Simulation summary

According to r2SCAN+rVV10, a vacuum-separated Hf₀.₅Zr₀.₅O₂ (111) slab containing 5 cation planes and constructed from the non-centrosymmetric orthorhombic structure (space group Pca2_1) (both faces modified, each with 1 × (2 Cl replacing one O) per 45 Å² cell, Hf and Zr occupying alternate planes, polar along c) (remark: not checked against measurements; it may have no barrier to the lower form; only metastable) has a mean bond length of Cl bound to 1 cation (at the polarization's negative face) of 2.38 Å, a mean Bader charge of Cl bound to 1 cation (at the polarization's negative face) of -0.63 e, a mean d(M–Cl_3c) at the P⁻ surface of 2.80 Å, a ⟨q_Bader⟩ of Cl bound to 3 cations at the P− face of -0.69 e, a mean d(M–O_3c) at the P⁻ surface of 2.15 Å and a ⟨q_Bader⟩ of O bound to 3 cations at the P− face of -1.32 e.

According to r2SCAN+rVV10, a freestanding (112)-oriented tetragonal HfO₂ (P42/nmc) thin film with a thickness of 8 cation layers (both surfaces with 1 × (2 Cl in place of one O) per 36 Å² cell each, indexed to a 3.6 Å × 3.6 Å × 5.2 Å cell) (remark: not checked against measurements; it may have no barrier to the lower form; only metastable) has an average bond distance of surface chlorine coordinated by 1 cation of 2.33 Å, an average Bader charge of surface Cl bonded to 1 cation of -0.61 e, an average bond length of 3-fold coordinated surface O of 2.08 Å and an average Bader charge on surface O atoms bonded to 3 cations of -1.29 e.